Calculated properties

Formula & Symmetry & Case & Method & Remark & Result \\
\hline
AuIn3K & I4mm, No. 107 & gold-197 Mössbauer spectra & r2SCAN & - & Mössbauer quadrupole splitting of gold -0.60 mm/s; electric field gradient V_zz at Au -5.69 ×10²¹ V/m²; asymmetry parameter η of the Au EFG tensor 0.00 \\
La5PdTe2 & Pbam, No. 55 & - & r²SCAN+rVV10 & - & electric field gradient V_zz at Pd 5.86 ×10²¹ V/m²; asymmetry parameter η of the Pd EFG tensor 0.69; Pd NQCC (absolute value) 93.5 MHz; frequency of the uppermost Pd NQR line 26.0 MHz; electric field gradient V_zz at Te 2.71 ×10²¹ V/m²; asymmetry parameter η of the Te EFG tensor 0.91 \\
Al2Ca3Si2 & Immm, No. 71 & CB electrons & r²SCAN + SOC & The undoped crystal's own electrons and holes change the coefficient by 10 μV/K or more up to 10²¹ per cm³ at 300 K, up to 10²¹ at 600 K and up to 10²¹ at 900 K, and the second set's often at heavier doping and lower temperature too. Those values, of which some even have their sign reversed, hang on the overlap, and on giving electrons and holes the same relaxation time. r2SCAN can close a real gap. HSE06 gives these bands no gap & thermopower S with 1e+20 carriers/cm³ at 600 K -1 μV/K \\
Au2NiTe2 & Ibam, No. 72 & - & r2SCAN & - & electric field gradient V_zz at Au -9.21 ×10²¹ V/m²; asymmetry parameter η of the Au EFG tensor 0.36 \\